Calculations on the reaction O-[C4H12NSi]* + Mo(NtBu)2(NMe2)2 → O-Mo(NtBu)2(NMe2)* + [C4H12NSi]NMe2 (Mo(NtBu)2(NMe2)2 = bis(tert-butylimido)bis(dimethylamido)molybdenum) at a full inhibitor layer of bis(dimethylamino)dimethylsilane (bound by SiMe2(NMe2)2 + H* → SiC4H12N* + C2H7N; 2.1 per nm²), less one molecule per cell, on a-SiO₂ (4.1 OH/nm²) (1.45 nm² surface unit cell) with ωB97M-V//r2SCAN+rVV10 (remark: not checked against measurements; one patch of a glass that a learned potential made; the reference layer relaxed to a lower form; the slab has a lower form) yield an ETS − E(separated reactants) of 0.47 eV, an activation barrier relative to the adsorbed state of 1.46 eV, a reaction energy from the separated reactants to the adsorbed products of -0.68 eV and a reaction energy to the fully separated products, referenced to the separated reactants of 0.35 eV. With r2SCAN meta-GGA, we obtain for a Zn atom (with a share of the trapped electrons; neighbours O at 1.91 and 2.03 Å; nearest metal Ga at 2.51 Å; 1.72 Å from the defect) at an O vacancy (charge 0; the missing O was bonded to 2 In, 1 Ga and 1 Zn; nearest metals Ga at 1.6 Å, Zn at 1.7 Å, In at 2.5 Å, In at 3.2 Å and Ga at 3.8 Å) in low-density a-InGaZnO₄ model with ρ = 5.24 g·cm⁻³ (remark: not checked against measurements; a learned potential made the glass; with the core hole its sign may differ) a Zn 1s binding energy shift without final-state effects, relative to the Zn average in the defect-free film of 0.76 eV and an initial-state ΔBE(Zn 1s) vs. the same atom without the defect of 0.11 eV. With ωB97M-V//ωB97X-D3(BJ), we obtain for the gas-phase dissociation Hdmpd⁺ → (CH3)2CCHC(CH2)2 + H⁺ (parent molecule: 2,4-dimethyl-1,3-pentadiene) (remark: not checked against measurements) a reaction energy for dissociation at 0 K of 9.39 eV. With scalar-relativistic Hartree-Fock, we obtain for an isolated neutral Li–Co atom pair (lowest-energy state found, zero impact parameter, as a function of c.m. collision energy) (remark: not checked against measurements) a closest-approach distance at 3000 eV of 0.1513 Å. Calculations on the point defect Zr_In in wurtzite InN [P6₃mc] (at chemical potentials of -3.96 eV (Zr) and 0 eV (In) with respect to the elemental reference phases) with r2SCAN with HSE06 band edges (remark: an unsure finite-size correction; not checked against measurements) yield an energy of formation for net charge +1 with the electron chemical potential at the VBM of -1.25 eV and a defect formation energy at mid-gap of -0.92 eV. With r2SCAN-D4//ωB97X-D3(BJ), we obtain for dissociative electron attachment to gas-phase FeI(CO) producing FeI⁻ and CO (remark: not checked against measurements) a 0 K thermochemical limit for the reaction of 0.40 eV. Calculations on tin-doped SiGe (F-43m) with a dopant concentration of 3.7×10²⁰ atoms/cm³ (1.56% of the germanium replaced) (ordered alloy, neutral dopants in a periodic supercell, undoped r2SCAN lattice parameters, without SOC) with TASK on r2SCAN geometries (remark: the same calculation in HSE06 missed its lab check) yield a calculated ΔEg on doping (host-like band edges) of -0.015 eV. With transition-state theory on r2SCAN+rVV10, we obtain for one N2 molecule in organosilicate glass (SiCOH) with CH3/Si = 1 (Si₂₂C₂₂O₃₃H₆₆ model) (single-cell bottleneck, center-to-nearest-atom distance 1.94 Å in the pristine glass, closest approach 2.44 Å between N and H) (remark: not checked against measurements; the glass is a bond-switching model; what the saddle joins is unconfirmed; a lower path may be missing; the top is approximate, as no saddle converged; uncertain by an order of magnitude or more; a real film may be far more permeable) a log₁₀[P/(mol m⁻¹ s⁻¹ Pa⁻¹)] (that cell, dilute gas, 25 °C) of -18.6, a log₁₀[P/(mol m⁻¹ s⁻¹ Pa⁻¹)] (that cell, dilute gas, 200 °C) of -17.1 and a log₁₀[P/(mol m⁻¹ s⁻¹ Pa⁻¹)] (that cell, dilute gas, 400 °C) of -16.2.